Calculations on substitutional Sn on the Ga site (Sn_Ga) (site 2 of 2) in ScGa2AlO6 (space group No. 146) (site fraction 1/8) with vdW-DF-cx (remark: doubtful) yield a total spin moment per cell of 0.481 μB and a maximum local spin moment of 0.150 μB. With WC, we obtain for Nb3C2N (space group No. 182) a calculated band gap Eg of 0.00 eV.